the second intermediate in the aqueous cleavage of the Si-O bond of Si(OSiH3)2(OH)-OSiH3 (a cluster model of SiO2) by H2F3⁻, 3 further explicit waters, etchant at 1 mol/L, associative path; at this point: adduct; ωB97M-V/SMD//B3LYP-D4; Si–O(leaving group) Wiberg bond index 0.38; q_IAO(central Si) 1.91 e; IAO partial charge of the leaving oxygen atom -0.86 e; Si-F Wiberg bond order (new bond) 0.50
BN [F-43m], interstitial W; r2SCAN (remark: the spin is unsure; a lower state may be missing); W local moment for q = +1 (PAW sphere) 0.54 μB